r²SCAN ΔSCF on r²SCAN+rVV10 geometries run on bare W(110), C atom (bonded to H and 2 C, and to 2 W of the surface) of intact adsorbed tricarbonyl(1,3-cyclohexadiene)ruthenium, coverage 0.88 per nm² (remark: not checked against measurements; partly dissociated, with a bond stretched by over 18%) finished: core-level C 1s binding-energy shift (relative to C bonded to H, 2 C and Ru in gaseous Ru(chd)(CO)3, 1.41, 1.43 and 2.19 Å from its heavy neighbours, after adding the adsorbate-free surface's work function) = -1.56 eV, initial-state part of the C 1s shift (relative to C bonded to H, 2 C and Ru in gaseous Ru(chd)(CO)3, 1.41, 1.43 and 2.19 Å from its heavy neighbours, after adding the adsorbate-free surface's work function) = 1.03 eV, final-state (screening) part of the C 1s shift (relative to C bonded to H, 2 C and Ru in gaseous Ru(chd)(CO)3, 1.41, 1.43 and 2.19 Å from its heavy neighbours, after adding the adsorbate-free surface's work function) = -2.59 eV
r²SCAN ΔSCF on r²SCAN+rVV10 geometries run on bare amorphous Al2O3, C atom (in C3H9Si; bonded to 3 H and Si; one of 3 alike) of reacted SiMe3Cl (split into C3H9Si (on O) and Cl (on Al)), coverage 0.90 per nm² (remark: not checked against measurements; one small patch, and a learned potential made the glass; other products may be lower) finished: shift of the carbon 1s binding energy from that of carbon bonded to 3 H and one Si in trimethylsilyl chloride vapour = -0.51 eV, initial-state term of the C 1s BE shift, ref. C bonded to 3 H and Si in gaseous SiMe3Cl = 0.28 eV, final-state component of the C 1s XPS shift relative to C with 3 H and Si neighbors in gaseous chlorotrimethylsilane = -0.79 eV
PBEsol ΔSCF on r²SCAN+rVV10 geometries run on fluorinated ZnO(10-10) (wurtzite) with F at 11.9 per nm², C atom (bonded to O and 2 C; one of 2 alike) of intact adsorbed hexafluoroacetylacetone (enol), coverage 0.75 × 10¹⁴ cm⁻² (remark: not checked against measurements; the surface is metastable, as it has a lower form; at best metastable, as a reacted form is lower; a bond of the surface opens; less sure, as electrons probably drifted into a level that the hole pulls down) finished: core-level C 1s binding-energy shift (relative to C bonded to O and 2 C in gaseous Hhfac, a mean over 2 such atoms) = -0.22 eV
HSE06 ΔSCF on r²SCAN+rVV10 geometries run on bare (-111) surface of monoclinic HfO2, C atom (in C2F3O2; bonded to 2 O and C) of reacted CF3COOH (split into C2F3O2 (on Hf) and H (on O)), coverage 0.76 × 10¹⁴ cm⁻² (remark: not checked against measurements; other products may be lower; less sure, as electrons probably drifted into a level that the hole pulls down) finished: ΔEB(C 1s) relative to C coordinated by 2 O and one C in CF3COOH gas = -1.99 eV
RPBE ΔSCF on r²SCAN+rVV10 geometries run on bare (0001)-oriented ruthenium surface, C atom (bonded to H, 2 C and Co; C-C 1.42 to 1.43 Å, C-Co 2.09 Å; one of 5 alike) of intact adsorbed CoCp2, coverage 0.99 × 10¹⁴ cm⁻² (remark: not checked against measurements; may be in another magnetic state; a charge-transfer final state, so the main line may lie higher) finished: shift in C 1s core ionisation energy (binding energy plus adsorbate-free surface work function) relative to carbon attached to 4 H in CH4 gas = -1.44 eV
HSE06 ΔSCF run on 4H-SiC substrate with its polar faces covered by nitrided SiO2, C atom (bonded to 1 H at 1.09 Å and 3 Si at 1.87 to 1.88 Å; bonded to the added H; 3.4 Å into the 4H-SiC from the interface at the C face (000-1) of 4H-SiC) at interstitial H (charge +1; 2.3 Å into the 4H-SiC from the interface at the C face (000-1) of 4H-SiC) in a stack (remark: atoms' shifts narrowly missed their lab check; one small model of the interface) finished: C 1s core-level shift relative to the mean binding energy inside defect-free 4H-SiC = 0.67 eV
PBEsol ΔSCF on r²SCAN+rVV10 geometries run on bare (-111) surface of monoclinic ZrO2, C atom (bonded to H, N and 2 C; one of 2 alike) of intact adsorbed SiH3(NiPr2), coverage 0.75 × 10¹⁴ cm⁻² (remark: not checked against measurements) finished: core-level C 1s binding-energy shift (relative to C bonded to H, N and 2 C in gaseous SiH3(NiPr2)) = -1.11 eV
r²SCAN ΔSCF on r²SCAN+rVV10 geometries run on clean amorphous InGaZnO4 surface, C atom (bonded to 3 H and Si; C-Si 1.85 Å) of intact adsorbed SiMe3(NHSiMe3), coverage 0.86 × 10¹⁴ cm⁻² (remark: not checked against measurements; one small patch, and a learned potential made the glass; a bond of the surface opens) finished: core-level C 1s binding-energy shift (relative to C bonded to 3 H and Si in gaseous SiMe3(NHSiMe3)) = -0.29 eV
r²SCAN ΔSCF run on 4H-SiC in P63mc, vanadium (V, which isn't a vacancy) on Si's site next to interstitial C, 4H polytype, charge -1, on the Si site with 4 C at 1.88 to 1.89 Å and the C site with 4 Si at 1.89 Å, atom: C with 3 Si at 1.81 to 1.83 Å and 1 V at 2.01 Å, 2.0 Å from the defect (remark: such values missed their lab check) finished: C 1s BE shift referenced to the same crystallographic site in the pristine host = -1.37 eV, C 1s BE shift referenced to the mean over C sites in the pristine host = -1.40 eV, initial-state contribution to the C 1s core-level shift relative to the same site in the perfect crystal = -1.22 eV, screening contribution to the C 1s binding-energy shift with respect to the corresponding site in the pristine crystal = -0.15 eV
PBEsol ΔSCF on r²SCAN+rVV10 geometries run on dried amorphous SiO2, with strained, exposed Si and 1.4 free OH per nm², C atom (bonded to H and 2 C, and to Si of the surface) of intact adsorbed MgCp2, coverage 0.69 per nm² (remark: not checked against measurements; one small patch, and a learned potential made the glass; the surface is metastable, as it has a lower form; partly dissociated, with a bond stretched by over 18%; at best metastable, as a reacted form is lower) finished: C 1s core-level shift (CLS) referenced to the C atom with H, 2 C and Mg neighbors in an isolated MgCp2 molecule = 0.71 eV
r²SCAN ΔSCF on r²SCAN+rVV10 geometries run on anatase TiO2(001) hydroxylated to 4.7 terminal OH groups/nm², C atom (in C11H24N3Zr; bonded to H, 2 C and Zr; one of 5 alike) of reacted ZrCp(NMe2)3 (turned into C11H24N3Zr (with H from the slab, on O)), coverage 0.78 × 10¹⁴ cm⁻² (remark: not checked against measurements; the real surface's full reconstruction is left out; other products may be lower) finished: C 1s binding energy shift with respect to C bonded to H, 2 C and Zr in the free CpZr(NMe2)3 molecule = -0.12 eV, initial-state part of the C 1s shift (relative to C bonded to H, 2 C and Zr in gaseous ZrCp(NMe2)3) = 0.77 eV, final-state (screening) part of the C 1s shift (relative to C bonded to H, 2 C and Zr in gaseous ZrCp(NMe2)3) = -0.89 eV
RPBE ΔSCF on r²SCAN+rVV10 geometries run on bare Rh(111), C atom (bonded to H and 2 C, and to Rh of the surface; one of 4 alike) of intact adsorbed RuCp2, coverage 1.01 per nm² (remark: not checked against measurements; partly dissociated, with a bond stretched by over 18%; at best metastable, as a reacted form is lower) finished: work-function-corrected C 1s BE shift (adsorbate-free surface Φ added) relative to C bonded to H, 2 C and Ru in gas-phase Ru(C5H5)2 = -1.31 eV